crystal; symmetry; case; functional; remark; result
ordered In0.8Ga0.2P; Cm; neutral missing In atom (VIn) (site 2 of 4), calculated in a cell of 30 atoms; DFT (PBE); doubtful; total spin magnetic moment of the cell 1 μB
Ge5Si7; P3m1; Al atom occupying a Ge lattice site (AlGe) (site 5 of 5), doped with 5% aluminum; PBE0; doubtful; "total spin magnetic moment of the cell 0.000 μB; maximum site-projected spin moment 0.000 μB"
4H-carborundum; -; neutral missing C atom (VC) (site 1 of 2), calculated in a cell of 72 atoms; r2SCAN+rVV10; -; "total spin magnetic moment of the cell 2 μB; maximum site-projected spin moment 0.110 μB"
tungsten(IV) sulfide; P6_3/mmc; Bi atom occupying a S lattice site (BiS), site fraction 1/16; PBE0; doubtful; "total spin magnetic moment of the cell 0.500 μB; maximum site-projected spin moment 0.057 μB"
InGa2Al2As5; R3m; Ge substituting for As (next to 4 Al), 20% Ge; DFT (PBE); doubtful; "total spin magnetic moment of the cell 0.156 μB; maximum site-projected spin moment 0.049 μB"
graphite (carbon); P6_3/mmc; neutral H at an interstitial site (H_i), calculated in a cell of 48 atoms; TPSS; doubtful: the moment doesn't fit the electron count, so bands are partly filled on this k-mesh; "total spin magnetic moment of the cell 0.611 μB; maximum site-projected spin moment 0.069 μB"
corundum-type gallium sesquioxide; -; Cd atom occupying a Ga lattice site (CdGa), doped with 12.5% cadmium; DFT (PBEsol); -; "total spin magnetic moment of the cell 0.998 μB; maximum site-projected spin moment 0.153 μB"
In2AlN3; P3m1; C substituting for N (site 1 of 6), 16.7% C; DFT (PBE); doubtful; "total spin magnetic moment of the cell 0.316 μB; maximum site-projected spin moment 0.089 μB"
boron thiophosphate; I222; neutral P-on-S antisite defect (PS), +2.4% biaxial strain in the (001) plane, 36-atom supercell; r2SCAN+D3(BJ); -; "total spin magnetic moment of the cell 1 μB; maximum site-projected spin moment 0.293 μB"
LiNbO3-type manganese metatitanate; -; vanadium atom occupying a Ti lattice site, site fraction 1/8; r2SCAN meta-GGA; -; "total spin magnetic moment of the cell 1 μB; maximum site-projected spin moment 4.357 μB"
fluorite-type strontium dichloride; -; neutral missing Cl atom (VCl), calculated in a cell of 24 atoms; PBE+D3(BJ); -; "total spin magnetic moment of the cell 1 μB; maximum site-projected spin moment 0.028 μB"
rutile-type nickelous fluoride; -; neutral interstitial F (F_i), calculated in a cell of 24 atoms; r2SCAN+rVV10; -; "total spin magnetic moment of the cell 1 μB; maximum site-projected spin moment 1.927 μB"
AgP2BiS6; -; Pb atom occupying a P lattice site (PbP) (site 1 of 2) in a sheet, site fraction 1/6; DFT (PBE); doubtful; "total spin magnetic moment of the cell 0.496 μB; maximum site-projected spin moment 0.036 μB"
HfVO4 (hafnium vanadium oxide); Pmn2_1; W atom occupying a vanadium lattice site (W_V), site fraction 1/4; PBE+U; -; "total spin magnetic moment of the cell 5 μB; maximum site-projected spin moment 1.708 μB"
AlGaO3 (aluminum gallium oxide); P-1; Pb atom occupying an Al lattice site (PbAl), site fraction 1/6; DFT (PBE); doubtful; total spin magnetic moment of the cell 0.958 μB
GaAl3N4; P-43m; neutral Ga vacancy, 32-atom cell; DFT (PBEsol); -; "total spin magnetic moment of the cell 3 μB; maximum site-projected spin moment 0.444 μB"
bismuth oxyselenide; I4/mmm; As atom occupying a Se lattice site (AsSe), site fraction 1/5; PBE+D3(BJ); doubtful; "total spin magnetic moment of the cell 1 μB; maximum site-projected spin moment 0.188 μB"
GaAl5N6 (gallium aluminum nitride); Cm; neutral interstitial Ga (Ga_i), calculated in a cell of 36 atoms; DFT-LDA; doubtful; "total spin magnetic moment of the cell 0.408 μB; maximum site-projected spin moment 0.077 μB"
ordered K0.2Na0.8Cl; C2/m; Cd atom occupying a Na lattice site (CdNa) (site 1 of 2), site fraction 1/12; PBE+D3; -; "total spin magnetic moment of the cell 1 μB; maximum site-projected spin moment 0.367 μB"
Al6As2PSb3; P31m; neutral P-on-Al antisite defect (PAl) (next to 1 As and 3 Sb), calculated in a cell of 36 atoms; DFT-LDA; doubtful; total spin magnetic moment of the cell 0.000 μB
Al6P2AsSb3; Pmm2; neutral Al-on-P antisite defect (AlP) (site 2 of 2), calculated in a cell of 24 atoms; r2SCAN meta-GGA; doubtful: the moment doesn't fit the electron count, so bands are partly filled on this k-mesh; "total spin magnetic moment of the cell 1.5 μB; maximum site-projected spin moment 0.195 μB"
HfTiO4; I41md; Nb substituting for Ti, 1 in 6; DFT (PBE); -; "total spin magnetic moment of the cell 1 μB; maximum site-projected spin moment 0.233 μB"
Al3Ga2As3Sb2; Cm; neutral missing Sb atom (VSb) (next to 4 Al), calculated in a cell of 30 atoms; PBE+D3(BJ); doubtful: the moment doesn't fit the electron count, so bands are partly filled on this k-mesh; "total spin magnetic moment of the cell 0.538 μB; maximum site-projected spin moment 0.176 μB"
zinc-blende cadmium monoxide; -; Ag atom occupying a Cd lattice site (AgCd), site fraction 1/16; PBEsol+D3; doubtful; "total spin magnetic moment of the cell 0.352 μB; maximum site-projected spin moment 0.107 μB"
InScSi2O7; C2; neutral interstitial Sc (Sc_i), calculated in a cell of 33 atoms; r2SCAN meta-GGA; -; "total spin magnetic moment of the cell 1 μB; maximum site-projected spin moment 0.268 μB"
Ni6GaSi (nickel gallium silicide); P4/mmm; Pt atom occupying a Ni lattice site (PtNi) (next to 8 Ni and 4 Si), doped with 4.17% platinum; RPBE; -; "total spin magnetic moment of the cell 3.925 μB; maximum site-projected spin moment 0.190 μB"
Zn3SSe2; P6_3mc; neutral missing Zn atom (VZn) (next to 3 S and 1 Se), calculated in a cell of 36 atoms; DFT (PBE); doubtful: the moment doesn't fit the electron count, so bands are partly filled on this k-mesh; "total spin magnetic moment of the cell 0.625 μB; maximum site-projected spin moment 0.067 μB"
TiSn2Se6; P-3m1; Sb substituting for Sn, 1 in 8; PBE+D3(BJ); doubtful: the moment doesn't fit the electron count, so bands are partly filled on this k-mesh; "total spin magnetic moment of the cell 0.727 μB; maximum site-projected spin moment 0.065 μB"
Mg6ZnO7 (magnesium zinc oxide); C2/m; neutral missing Mg atom (VMg) (site 3 of 3), calculated in a cell of 42 atoms; DFT (PBEsol); -; "total spin magnetic moment of the cell 2 μB; maximum site-projected spin moment 0.236 μB"
lithium metagermanate; Cmc2_1; Cl atom occupying an O lattice site (ClO) (4-fold site), site fraction 1/18; PW91; -; "total spin magnetic moment of the cell 0.996 μB; maximum site-projected spin moment 0.328 μB"
CaMg2Bi2 intermetallic; P-3m1; In atom occupying a Mg lattice site (InMg), site fraction 1/12; DFT (PBEsol); doubtful; "total spin magnetic moment of the cell 0.197 μB; maximum site-projected spin moment 0.030 μB"
L10 NiCu; P4/mmm; neutral Ni-on-Cu antisite, 32-atom cell; r2SCAN meta-GGA; -; "total spin magnetic moment of the cell 7.499 μB; maximum site-projected spin moment 0.759 μB"